compound & space group & system & theory & remark & result \\
\hline
TiMoAlC & P63mc & (11-20) surface, 7.5 Å film & r2SCAN+SOC & - & density of electronic states g(E) within roughly 0.2 eV on either side of the Fermi level 0.536 states/eV per atom \\
La2FeCoGe4 & Pm & - & GGA-PBEsol & - & lattice parameter along the a axis 4.289 Å; lattice constant b 4.237 Å; lattice parameter c 8.578 Å; density 7.515 g/cm^3; ⟨dNN⟩ 2.532 Å; mean bond length at the Fe site for 5-fold coordination 2.382 Å \\
beta-PbO2 & - & lutetium substituting for lead (Lu_Pb), 12.5% Lu-doped & BEEF-vdW & doubtful & net spin magnetisation per cell 0.260 Bohr magnetons; maximum local spin moment 0.044 Bohr magnetons \\
Ag3AuSb4Te4 & Cm, No. 8 & - & r²SCAN & - & density of electronic states g(E) within roughly 0.4 eV on either side of the Fermi level 0.217 states/eV per atom; maximum zone-centre vibrational frequency of the computational cell 175.5 cm-1; energy of mixing ΔE_mix (reference states: AgSbTe and AuSbTe, both in space group C2/m) 3.641 meV per atom \\
Ti2Nb5Mo intermetallic & I4/mmm, No. 139 & tungsten substituting for niobium (W_Nb) (14-fold site), site fraction 1/20 & SevenNet-l3i5 (machine-learned potential) & - & substitution energy -0.12 eV \\
LiGaPb2O6 & P-31m & In substituting for Pb, 1 in 6 & r²SCAN & doubtful: it includes the strain energy of another functional's geometry & substitution energy -0.23 eV \\
Zr2PdAl3 intermetallic & P63/mmc, No. 194 & (10-10) slab, 13.9 Å slab & GGA-PBEsol & - & surface energy per unit area 1.82 J/m2 \\
ordered Ga0.4Al0.6N & Imm2, No. 44 & - & PET-OMat-S (machine-learned potential) & - & bulk modulus K 182 GPa \\